First-principles data

- the reaction NiCl* → Ni* + Cl* on Al-terminated Ni2Al3(10-11): rev-vdW-DF2 (remark: this method missed its lab check) activation barrier from the adsorbed reactant 0.33 eV